Computed values

Calculations on bismuth diffusion along the CSL heterointerface of Cu(111) and Ru(0001) (coincidence lattice with 13:12 surface cells, θ = 16.1°, ε(Ru) = -2.7%, -2.7%) with PBEsol (remark: the same calculation in r2SCAN missed its lab check; an idealized interface) yield an excess energy of Bi on a substitutional site over the most favorable Bi configuration there of 0.00 eV and an E(Bi_Cu + V_Cu pair) − E(most stable Bi state there) of 0.24 eV.